First-principles data

compound, space group, functional, states at Fermi level with spin-orbit coupling [per eV per atom], cohesive energy with spin-orbit coupling [eV/atom]
TaVMn, No. 63, DFT-r2SCAN, 0.47, 5.23